Computed values

compound  space group  system  method  remark  result
Sn3Y5  P6_3/mcm, No. 193  substitutional As impurity at the Sn site (As_{Sn}), 1/12 substitution  r2SCAN  -  lattice parameter a 8.922 Å; c 6.560 Å; average of the 11 shortest interatomic distances from the doping site 3.325 Å; change in cell volume per atom -1.323 %
Ga2InZr2  P4/mbm, No. 127  substitutional Pb impurity at the Ga site (Pb_{Ga}), 1/12 substitution  r2SCAN  -  substitution energy 1.95 eV
AsSBr  P2_1/m, No. 11  2D slab, 3 layers thick  TASK  -  conduction band minimum below the vacuum level 4.40 eV
Sn3Co2Y3  P-1, No. 2  substitutional Bi impurity at the Sn site (Bi_{Sn}) (3-fold site), 1/12 substitution  HSE06  -  substitution energy 0.50 eV
NbTa2  P-3m1, No. 164  (10-10) face, thickness t = 12.0 Å  r2SCAN  -  mean nearest-neighbour distance 2.756 Å; vertical distance between the film's topmost and bottommost nuclei 10.42 Å; minimum distance between any two atoms 2.678 Å
spinel magnesium orthogermanate  -  substitutional Pb impurity at the Ge site (Pb_{Ge}), 1/8 substitution  optPBE-vdW  -  substitution energy 3.01 eV
Pt2Pd3Cu  P4/mmm  neutral Pt vacancy, 54-atom cell  PBEsol  -  DOS within ~0.4 eV of E_F 1.306 states/eV per atom
Al2CoTa  P4/mmm, No. 123  -  LAK  -  DOS within ~0.4 eV of E_F 0.406 states/eV per atom
WSSe  -  substitutional Sb impurity at the W site (Sb_{W}) (next to 4 S and 2 Se) in a sheet, 25% Sb substitution  r2SCAN  -  z_max − z_min of the atomic positions 3.296 Å; average of the 6 shortest interatomic distances from the doping site 2.638 Å; change in the in-plane area per atom 12.06 %
Al3PtTi2  Cmmm, No. 65  -  PET-OMAD-S (machine-learned potential)  -  ΔE_f -0.65 eV atom⁻¹
SnSc3O  P4/mbm, No. 127  -  PBEsol  -  wavenumber of the lowest-lying optical phonon at the Brillouin zone centre (negative if imaginary) 81.42 cm^-1
ZnCd3SSe3  Amm2, No. 38  neutral Cd vacancy defect (Vac_{Cd}) (next to 1 S and 3 Se), 32-atom supercell  PBEsol  -  theoretical largest eigenvalue gap in the neighborhood of the Fermi level 0.855 eV; theoretical HOMO-LUMO gap 0.000 eV
MoHf2O6  P-1, No. 2  substitutional vanadium impurity at the Mo site, 1/4 substitution  PBEsol  -  lattice parameter a 3.272 Å; lattice parameter b 4.055 Å; c 7.823 Å; average of the 6 shortest interatomic distances from the doping site 1.994 Å; change in cell volume per atom -0.876 %
TiSi (titanium monosilicide)  Cmmm, No. 65  (010) face, thickness t = 6.2 Å  r2SCAN  -  surface energy per unit area 1.15 J m⁻²
La4SbTe3  C2/m, No. 12  -  HSE06  -  DOS within ~0.4 eV of E_F 0.446 states/eV per atom
Zr4InC2S  P-6m2  neutral S vacancy, 32-atom cell  r2SCAN  -  DOS within ~0.4 eV of E_F 0.282 states/eV per atom
Pd3Hf  R-3m, No. 166  (0001) face, thickness t = 11.5 Å  LDA  -  DOS within ~0.2 eV of E_F 0.249 states/eV per atom
Ga2NiY  Cmcm, No. 63  -  r2SCAN  -  theoretical band gap 0.00 eV
TlNa2As  P2_1/m, No. 11  (010) face, thickness t = 6.8 Å  HSE06  -  mean nearest-neighbour distance 2.901 Å; vertical distance between the film's topmost and bottommost nuclei 5.042 Å; minimum distance between any two atoms 2.796 Å
YAl3O6  C2/c  (001) surface, 10.2 Å film  LDA  doubtful: it includes the strain energy of another functional's geometry  surface energy per unit area 1.67 J m⁻²
Ni2HfTe3  C2/m, No. 12  -  LDA  doubtful: it includes the strain energy of another functional's geometry  ΔE_f -0.34 eV atom⁻¹
A15 Nb3Te  -  substitutional In impurity at the Nb site (In_{Nb}), 1/24 substitution  r²SCAN+SOC  -  DOS within ~0.4 eV of E_F 0.568 states/eV per atom
Zn5Cd3Te8  P1  -  SOGGA  doubtful: it includes the strain energy of another functional's geometry  energy of mixing ΔE_mix (reference states: ZnTe and CdTe, both in space group I4/m) 9.135 meV atom⁻¹
Fe3Si  Fm-3m  Ru substituting for Si, 1 in 8  PBEsol+DMFT  -  largest persistent d-electron local moment in the paramagnet 2.291 μB; highest instantaneous on-site magnetic moment of the d electrons 2.584 μB
InAu2Th  -  (110) surface slab, ~12 Å thick, outermost Au replaced by Ag  PBEsol  -  E_vac − E_F 3.92 eV
chalcopyrite silver aluminum disulfide  -  substitutional Ru impurity at the Ag site (Ru_{Ag}), 1/10 substitution  HSE06  -  lattice parameter a 5.711 Å; c 10.43 Å; average of the 4 shortest interatomic distances from the doping site 2.485 Å; change in cell volume per atom -0.632 %
PdIrHf2  Cmcm, No. 63  (010) face, thickness t = 9.6 Å  N12  doubtful: it includes the strain energy of another functional's geometry  surface energy per unit area 2.08 J m⁻²
AlMnScS4  Imma, No. 74  -  HSEsol  -  theoretical largest eigenvalue gap in the neighborhood of the Fermi level 1.171 eV; theoretical HOMO-LUMO gap 1.171 eV; largest on-site spin moment 4.513 μB
Zn4Co4ZrHf3  Cm, No. 8  -  PET-OMat-S (machine-learned potential)  -  bulk modulus B 141 GPa
Ag2RuSOF4  Cm, No. 8  -  LDA  doubtful: it relaxed to a cell whose proportions differ from the given one's by over 8%  average volume per atom 12.9 Å³/atom
Ra2Mg2SbPH2  Pm  -  SCAN0  doubtful: it includes the strain energy of another functional's geometry  energy of mixing ΔE_mix (reference states: RaMgPH and RaMgSbH, both in space group P3m1) 9.214 meV atom⁻¹
CuCa4  P-1, No. 2  substitutional Ag impurity at the Cu site (Ag_{Cu}), 1/6 substitution  PBEsol  -  substitution energy -0.48 eV